| crystal | case | theory | remark | result |
|---|---|---|---|---|
| gallium zinc oxide (amorphous, 5 Ga per 1 Zn) | Ga atom (with a share of the trapped electrons; neighbours O at 1.91, 1.91 and 1.92 Å; nearest metal Zn at 2.48 Å; 1.78 Å from the defect) at an O vacancy holding one H (charge -1; as H on metal; the missing O was bonded to 2 Ga and 2 Zn; nearest metals Zn at 1.6 Å, Ga at 1.8 Å, Ga at 2.1 Å, Zn at 2.2 Å and Ga at 3.2 Å) | LAK on r2SCAN geometries | such values missed their lab check; a learned potential made the glass; metals trap two of the electrons | gallium-71 quadrupolar coupling C_Q -25.4 MHz; η$_{Q}$ 0.78 |
| amorphous In-Ga oxide (In:Ga = 1:5) | Ga atom (bonded to 4 O; 3.15 Å from the defect) at an O vacancy with two H 3.9 and 4.1 Å away (charge 0; as two H on metals; the missing O was bonded to 3 Ga; the metals nearest to the vacant site are Ga at 2.1 Å, Ga at 2.1 Å, Ga at 2.8 Å, Ga at 2.9 Å and Ga at 2.9 Å) | LAK on r2SCAN geometries | such values missed their lab check; a learned potential made the glass; includes a lasting rearrangement of the glass | gallium-71 quadrupolar coupling C_Q -16.8 MHz |
| amorphous In-Ga-Zn oxide (In:Ga:Zn = 2:3:1) | Ga atom (neighbours O at 1.88, 1.95, 1.97 and 2.03 Å; H at 1.58 Å; nearest metal Ga at 2.99 Å; 1.58 Å from the defect) at an O vacancy holding two H (charge 0; as two H on metals; the missing O was bonded to 1 In, 2 Ga and 1 Zn; nearest metals Ga at 2.0 Å, Ga at 2.2 Å, In at 2.3 Å, Zn at 2.8 Å and Ga at 3.4 Å) | LAK on r2SCAN geometries | such values missed their lab check; a learned potential made the glass; the sign means little, as η is near 1 | gallium-71 quadrupolar coupling C_Q -29.2 MHz; η$_{Q}$ 1 |
| indium gallium oxide (amorphous, 1 In per 2 Ga) | Ga atom (bonded to 4 O; 2.37 Å from the defect) at interstitial H (charge -1; as a hydroxyl; nearest metals Ga at 2.4 Å, In at 2.6 Å, Ga at 2.7 Å, Ga at 2.8 Å and Ga at 3.1 Å) | HSE06 on r2SCAN geometries | such values missed their lab check; a learned potential made the glass; metals trap two of the electrons, and in HSE06 such forms are almost never as stable as charge +1; includes a lasting rearrangement of the glass | gallium-71 quadrupolar coupling C_Q -30.1 MHz |
| amorphous Ga-Zn oxide (Ga:Zn = 2:1) | Ga atom (bonded to 5 O; 3.78 Å from the defect) at interstitial H (charge -1; as a hydroxyl; nearest metals Zn at 2.3 Å, Ga at 2.5 Å, Ga at 3.1 Å, Zn at 3.4 Å and Ga at 3.4 Å) | r2SCAN meta-GGA | such values missed their lab check; a learned potential made the glass; metals trap two of the electrons | gallium-71 quadrupolar coupling C_Q -10.7 MHz; η$_{Q}$ 0.28 |
| gallium zinc oxide (amorphous, 1 Ga per 1 Zn) | Ga atom (bonded to 4 O; 3.22 Å from the defect) at interstitial H (charge -1; as H on metal; nearest metals Zn at 1.7 Å, Zn at 1.7 Å, Zn at 2.8 Å, Zn at 3.1 Å and Ga at 3.2 Å) | LAK on r2SCAN geometries | such values missed their lab check; a learned potential made the glass; usually not the lowest form at this charge; the sign means little, as η is near 1 | gallium-71 quadrupolar coupling C_Q -15.8 MHz |
| amorphous-phase Ga$_{2}$O$_{3}$ | Ga atom (with a share of the trapped electrons; neighbours O at 1.87, 1.91, 1.96 and 1.99 Å; nearest metal Ga at 2.64 Å; 1.67 Å from the defect) at an O vacancy (charge 0; the missing O was bonded to 3 Ga; nearest metals Ga at 1.7 Å, Ga at 1.7 Å, Ga at 2.1 Å, Ga at 3.1 Å and Ga at 3.2 Å) | r2SCAN meta-GGA | such values missed their lab check; a learned potential made the glass | gallium-71 quadrupolar coupling C_Q 23.9 MHz; η$_{Q}$ 0.80 |
| amorphous In-Ga-Zn oxide (In:Ga:Zn = 1:4:1) | Ga atom (bonded to 4 O at 1.84 to 1.94 Å), defect-free, quenched sample 8 | r2SCAN with semicore states | such values missed their lab check; a learned potential made the glass | gallium-71 quadrupolar coupling C_Q -14.0 MHz |